Simulation summary

Formula, Symmetry, Case, Theory, Remark, Result
Ru2Rh3Pt4, C2/m, "(001) facet, t_film = 11.6 Å", DFT (r2SCAN), -, surface energy γ 2.06 J m-2
Cd2Hg2SeTe3, Pm, -, HSEsol, -, calculated electronic gap between occupied and empty levels 0.153 eV
zirconium disulfide, P6_3mc, "Sb atom occupying a Zr lattice site (Sb_Zr), substitution level 1/8", M11, -, calculated electronic gap between occupied and empty levels 0.000 eV
Sr2MgTeO6, C2/m, "S substituting for O (5-fold site), 1 in 24", MS1, -, calculated maximum gap around the Fermi energy 3.050 eV; calculated electronic gap between occupied and empty levels 3.050 eV
KNbO3, Amm2, "neutral C interstitial, 30-atom cell", DD-RSH-CAM, -, calculated maximum gap around the Fermi energy 2.395 eV; calculated electronic gap between occupied and empty levels 2.395 eV
SrFeRhAs2, I-4m2, "(100) facet, t_film = 4.0 Å", PET-OMat-S (machine-learned potential), -, surface energy γ 0.86 J m-2
SrPd4Si, Pmma, -, DFT (r2SCAN), -, a 7.896 Å; cell length b 3.822 Å; unit-cell parameter c 7.159 Å
BaSrTe2, R3m, -, DFT (r2SCAN), -, hole effective mass (harmonic mean over directions) 0.412 mₑ
PbCd3Se2Te2, Amm2, -, SCAN, doubtful: it includes the strain energy of another functional's geometry, E_f -0.49 eV atom⁻¹
NaSr2InBr6, R3, "neutral Br vacancy (V_Br) (site 1 of 2), relative to the pure elements, supercell of 30 atoms", PET-OMat-S+D3(BJ) (machine-learned potential), -, E_f 3.93 eV
YSc3C2S2, P3m1, "neutral S vacancy (V_S) (next to 6 Sc), relative to the pure elements, supercell of 32 atoms", GAM, doubtful: it includes the strain energy of another functional's geometry, E_f 3.32 eV
HfNb2MoC4, C2/m, "(010) facet, t_film = 4.7 Å", DFT (r2SCAN), -, "near-Fermi-level density of states (DOS, window half-width ≈ 0.2 eV) 0.548 states/eV per atom"
AgInS2O8, C2/m, -, DFT (r2SCAN), -, ρ_calc 4.257 g cm⁻³; mean NN distance 1.600 Å; a 8.214 Å; cell length b 5.337 Å; unit-cell parameter c 7.383 Å; lattice angle β of the conventional cell 90.11 degrees
Pd3Sn2S2, I2_13, "Te atom occupying a S lattice site (Te_S), substitution level 1/8", BEEF-vdW, -, energy of substitution 0.45 eV
V3Cr5, Im-3m, "neutral Cr vacancy (Vac_Cr) (next to 8 Cr), 32-site supercell", DFT (r2SCAN), -, mean outward NN displacement Δr around the defect -0.029 Å; greatest distance moved by any host atom 0.029 Å
LaYFe2CGe2, Cm, "(010) facet, t_film = 6.0 Å", HSEsol, doubtful, work function φ 3.74 eV